Calculated properties

Dy3TmS6 (R-3, #148)
functional: r2SCAN+rVV10
electron effective mass for density of states calculations: 4.6 m_e
effective density of states at the conduction band edge at 300 K: 2.5e+20 cm⁻³
ΔE to next CB: 0.00 eV
effective mass of holes: 1.2 m_e
mdh*: 1.9 m_e
effective DOS Nv (T = 300 K): 6.4e+19 cm⁻³

Ca4BiNSe (Cmcm, #63)
functional: r2SCAN+rVV10
electron effective mass for density of states calculations: 0.42 m_e
effective density of states at the conduction band edge at 300 K: 6.9e+18 cm⁻³
ΔE to next CB: 0.52 eV
effective mass of holes: 0.43 m_e
mdh*: 0.49 m_e
effective DOS Nv (T = 300 K): 8.5e+18 cm⁻³

K2MnP2O7 (P2_1/c, #14)
functional: r2SCAN+U
electron effective mass for density of states calculations: 0.51 m_e
effective density of states at the conduction band edge at 300 K: 9.3e+18 cm⁻³
energy of the next same-spin conduction band above the lowest conduction band: 0.66 eV
effective mass of holes: 24 m_e
mdh*: 16 m_e
effective DOS Nv (T = 300 K): 1.6e+21 cm⁻³

RbLiMnI4 (I-4, #82)
functional: r2SCAN+U+rVV10
electron effective mass for density of states calculations: 1.6 m_e
effective density of states at the conduction band edge at 300 K: 5e+19 cm⁻³
energy of the next same-spin conduction band above the lowest conduction band: 0.14 eV
effective mass of holes: 15 m_e
mdh*: 9.4 m_e
effective DOS Nv (T = 300 K): 7.2e+20 cm⁻³

Sr2Am(PO4)2 (R-3m, #166)
functional: r²SCAN
electron effective mass for density of states calculations: 0.28 m_e
effective density of states at the conduction band edge at 300 K: 3.7e+18 cm⁻³
energy of the next same-spin conduction band above the lowest conduction band: 0.95 eV
exchange splitting between the conduction band minima of the two spin channels: 0.44 eV
effective mass of holes: 33 m_e
mdh*: 22 m_e

Fr2RbAt3 (P-3m1, #164)
functional: r2SCAN+rVV10
electron effective mass for density of states calculations: 0.28 m_e
effective density of states at the conduction band edge at 300 K: 3.7e+18 cm⁻³
ΔE to next CB: 1.43 eV
effective mass of holes: 2.8 m_e
mdh*: 4.6 m_e
effective DOS Nv (T = 300 K): 2.5e+20 cm⁻³

NaVF4 (P21/c)
functional: r2SCAN+U
electron effective mass for density of states calculations: 16 m_e
effective density of states at the conduction band edge at 300 K: 1.6e+21 cm⁻³
energy of the next same-spin conduction band above the lowest conduction band: 0.18 eV
mdh*: 31 m_e
effective DOS Nv (T = 300 K): 4.4e+21 cm⁻³
VB1–VB2 splitting in the spin channel of the VBM: 0.00 eV

NaTi2SbO6 (P4mm, #99)
functional: r²SCAN
electron effective mass for density of states calculations: 3.8 m_e
effective density of states at the conduction band edge at 300 K: 1.9e+20 cm⁻³
ΔE to next CB: 0.57 eV
effective mass of holes: 0.65 m_e
mdh*: 0.67 m_e
effective DOS Nv (T = 300 K): 1.4e+19 cm⁻³